Within DFT (r2SCAN), V4GeC2S in P-6m2 is found to have a volume per atom of 11.5 Å³ per atom.
Y6Cu2Au in Immm was studied in DFT (r2SCAN), where its volume per atom equals 25.4 Å³ per atom.
FrYHgSe3 in Cmcm was studied in r2SCAN+rVV10, where its volume per atom equals 31.6 Å³ per atom.
Within r2SCAN+U, RbPb2CeCl8 in P2/m is found to have a volume per atom of 34.1 Å³ per atom.
Within r2SCAN+rVV10, CaMgBi3 in Pbcm is found to have a volume per atom of 29.2 Å³ per atom.
Y2IrAuC in P4/mmm was studied in DFT (r2SCAN), where its volume per atom equals 19.2 Å³ per atom.
AgZn8Ga2 in C2/m was studied in DFT (r2SCAN), where its volume per atom equals 16.1 Å³ per atom.
Within DFT (r2SCAN), Ag8ZnAl2 in C2/m is found to have a volume per atom of 16.5 Å³ per atom.